r2SCAN+D3(BJ) gives trigonal GeSSe3Sn (P3m1, trigonal) (+2% uniaxial strain along [1-100]) a theoretical minimum direct energy gap of 0.801 eV.